{"compound": "Sc8As4S3", "space_group": "C2/m", "system": "neutral As-on-S antisite (site 1 of 2), 30-atom cell", "method": "r2SCAN meta-GGA", "density of states within about 0.4 eV of the Fermi level [states/eV per atom]": 0.388}